| Crystal | Case | Functional | Remark | Fermi contact term of the ¹¹⁹Sn hyperfine interaction [MHz] | Anisotropic part (A∥ − a)/2 of the ¹¹⁹Sn hyperfine interaction [MHz] |
|---|---|---|---|---|---|
| tetragonal rutile SnO2 | nitrogen-for-oxygen substitution (NO), charge +3, spin 1, about C1 symmetry, nucleus: Sn with 6 O at 1.96 to 2.30 Å, 3.15 Å from the atom with the most spin | DFT-HSE06 | this charge is never the stable one; the isotropic part lacks core polarization | -36.9 | -6.97 |